First-principles data

Ti5ReMo2 (Pmm2) was studied in r2SCAN+SOC, where its volume per atom equals 16.1 Å³/atom.
The (11-20) surface of HfZrC (P3m1) (6.5 Å film) was studied in r2SCAN, where its work function equals 3.18 eV.